Calculated properties

CrNi5 (P-62m), Pd substituting for Ni (next to 3 Cr and 9 Ni), 1 in 30 / PBEsol / substitutional energy 0.4 eV
TiHf₂SSe₅ (P3m1, trigonal), Br-on-S substitution, site fraction 1/4 / LDA (remark: doubtful: it includes the strain energy of another functional's geometry) / substitutional energy 0.1 eV
BiTe₂ (C2/m, monoclinic), P-on-Te substitution (site 3 of 4), site fraction 1/24 / rVV10 (remark: doubtful) / substitutional energy 0.8 eV
AgTeO₃ (P2₁/m, monoclinic), As-on-Te substitution (6-fold site), site fraction 1/8 / HSE06 / substitutional energy 0.6 eV
Hg3Zn2Te5 (C2), Cd substituting for Hg (site 2 of 2), 1 in 9 / PBEsol / substitutional energy -0.5 eV
SnMgRbCs (Amm2, orthorhombic), Sb-on-Sn substitution (site 1 of 2), site fraction 1/8 / r²SCAN+D3(BJ)-ATM (remark: doubtful) / substitutional energy -0.8 eV
AlPt₃ (P4/mbm, tetragonal), Au-on-Al substitution, site fraction 1/8 / SG4 (remark: doubtful: it includes the strain energy of another functional's geometry) / substitutional energy 3.4 eV
Ga₃U (Pm3̄m, cubic), Cd-on-Ga substitution, site fraction 1/24 / HSE06 / substitutional energy 0.6 eV
antifluorite Li₂O, Sn-on-Li substitution, site fraction 1/16 / PBEsol / substitutional energy 5.5 eV
Mo (Im-3m), Ti substituting for Mo, 1 in 32 / TPSS (remark: doubtful: it includes the strain energy of another functional's geometry) / substitutional energy -0.9 eV
GeSi3C3Sn (P1), N substituting for C (site 6 of 6), 1 in 12 / PET-MAD-S 1.6 (machine-learned potential) / substitutional energy -0.4 eV
Pt₄Co (C2/m, monoclinic), Ag-on-Pt substitution, site fraction 1/24 / MACE-MPA-0 (machine-learned potential) / substitutional energy 0.5 eV
Y₈AsP₃Te₄ (R3̄m, rhombohedral), Sc-on-Y substitution (next to 1 As, 2 P and 3 Te), site fraction 1/16 / PBEsol / substitutional energy 0.5 eV
Cu₃SiTe₄ (I4̄2m, tetragonal), Li-on-Cu substitution (site 2 of 2), site fraction 1/12 / r2SCAN / substitutional energy -1.2 eV
InZr₂Mg (P4/mmm, tetragonal), Ga-on-In substitution, site fraction 1/8 / r2SCAN / substitutional energy -0.1 eV
ZrRb₂F₆ (P3̄m1, trigonal), Cl-on-F substitution, site fraction 1/18 / LDA (remark: doubtful: it includes the strain energy of another functional's geometry) / substitutional energy 2.5 eV
normal spinel Al₂MgO₄, Y-on-Mg substitution, site fraction 1/8 / PBEsol / substitutional energy 2.4 eV
chalcopyrite CuBSe₂, In-on-Cu substitution, site fraction 1/10 / r²SCAN+D3(BJ)-ATM / substitutional energy 2.7 eV
Na₂H₄NiSe₂O₁₀ (P1̄, triclinic), P-on-O substitution (site 4 of 5), site fraction 1/20 / r2SCAN / substitutional energy 4.6 eV
Al₉NbTa₂ (I4/mmm, tetragonal), Si-on-Al substitution (site 4 of 4), site fraction 1/36 / r2SCAN / substitutional energy 0.5 eV
Au₄Ti (C2/m, monoclinic), Co-on-Ti substitution, site fraction 1/6 / HSE06 (remark: doubtful) / substitutional energy 0.9 eV
NaPdTl2F6 (I4/mmm), Ge substituting for Tl, 1 in 6 / r²SCAN+SOC (remark: doubtful: it includes the strain energy of another functional's geometry) / substitutional energy -0.8 eV
A15 PdTi₃, Ag-on-Pd substitution, site fraction 1/8 / PET-OMAD-S (machine-learned potential) / substitutional energy 1.5 eV
hcp Mg, substitutional Sn impurity, site fraction 1/36 / r²SCAN+D3(BJ) (remark: doubtful: it includes the strain energy of another functional's geometry) / substitutional energy -0.4 eV